According to DFT (PBEsol), N diffusion along the coincidence interface of Mo(001) with TiN(001) (lattices matched 8:9 by surface cells, in-plane rotation 45°, TiN lattice strained to fit by -0.7% and -0.7%) (remark: the same calculation in r2SCAN missed its lab check; an idealized interface) has an energy of the substitutional N above the most stable state of N there of 0.19 eV and an energy of the interstitial N above the most stable state of N there of 0.00 eV.
According to r2SCAN meta-GGA, N diffusion along the coincidence interface of Cu(111) with bcc Ta(110) (14:10 coincidence cell, rotation angle 10.2°, Ta strained by 3.1% and -2.7%) (remark: this method missed its lab check; an idealized interface; the defect probably lies lower away from the interface) has an energy of the substitutional N above the most stable state of N there of 0.77 eV and an energy of the interstitial N above the most stable state of N there of 0.00 eV.